Task: estimate the r²SCAN result for the fcc Cu Σ17(410)[001] STGB with a solute In atom (solute coverage of one atom per 0.79 nm²) (remark: not checked against measurements).
Answer: free surface segregation energy E_seg (bulk Cu substitutional reference, as-cleaved solute site, exothermic negative) -1.23 eV